Simulation summary

Formula & Case & Theory & Remark & Result \\
\hline
gaseous SeOF2 & name: difluorooxoselenium & G0W0@ωB97X-D3(BJ)//ωB97X-D3(BJ) & not checked against measurements & binding energy of the occupied level numbered 9 from the HOMO, degenerate sets counted once 23.3 eV; binding energy of the occupied level numbered 10 from the HOMO, degenerate sets counted once 32.2 eV; binding energy of the occupied level numbered 11 from the HOMO, degenerate sets counted once 37.5 eV; binding energy of the occupied level numbered 12 from the HOMO, degenerate sets counted once 38.5 eV \\
gaseous BF(OH)2 & name: fluorodihydroxyborane & G0W0@ωB97X-D3(BJ)//ωB97X-D3(BJ) & not checked against measurements & binding energy of the occupied level numbered 9 from the HOMO, degenerate sets counted once 20.4 eV; binding energy of the occupied level numbered 10 from the HOMO, degenerate sets counted once 32.5 eV; binding energy of the occupied level numbered 11 from the HOMO, degenerate sets counted once 33.2 eV; binding energy of the occupied level numbered 12 from the HOMO, degenerate sets counted once 37.9 eV \\
gaseous SiMeI3 & name: triiodo(methyl)silane & G0W0@ωB97X-D3(BJ)//ωB97X-D3(BJ) & not checked against measurements & binding energy of the occupied level numbered 9 from the HOMO, degenerate sets counted once 21.2 eV; binding energy of the occupied level numbered 10 from the HOMO, degenerate sets counted once 22.3 eV; binding energy of the occupied level numbered 11 from the HOMO, degenerate sets counted once 23.3 eV \\
gaseous BCl3(AsH3) & name: (arsine)trichloroboron & G0W0@ωB97X-D3(BJ)//ωB97X-D3(BJ) & not checked against measurements & binding energy of the occupied level numbered 9 from the HOMO, degenerate sets counted once 22.8 eV; binding energy of the occupied level numbered 10 from the HOMO, degenerate sets counted once 24.6 eV; binding energy of the occupied level numbered 11 from the HOMO, degenerate sets counted once 25.9 eV \\